Simulation summary

| Compound | Case | Theory | Remark | Result |
|---|---|---|---|---|
| monoclinic (P21/c) ZrO2 with Y on 6.25% of the cation sites, compensating vacancies on 1.56% of the O sites and uncompensated vacancies on 1.56% of the O sites | stress-free, one quasi-random Zr30Y2O62 cell | HSE06 on r2SCAN+rVV10 geometries | not checked against measurements | top of the occupied states relative to that of the polar Pca2_1 phase, anion-aligned -0.14 eV; conduction band edge relative to that of the polar Pca21 phase, with levels aligned at the anions 0.05 eV |
| (2×4) mixed-dimer phase of the bare InP(001) surface | reaction H2S(g) → SH* + H* (dissociative adsorption; SH goes to the In atom and H to the P atom) at the two atoms of one dimer (bare In and bare P), surface cell area 2.77 nm² | rev-vdW-DF2//r2SCAN+rVV10 | r2SCAN+rVV10 missed its lab check on barriers | activation energy from the adsorbed state 0.33 eV; transition state energy with respect to the isolated reactants -0.13 eV; activation energy of the reverse reaction 0.85 eV |